VCu4 (space group C2/m) by PBEsol+SOC (remark: not the ground state) → theoretical electronic band gap 0.00 eV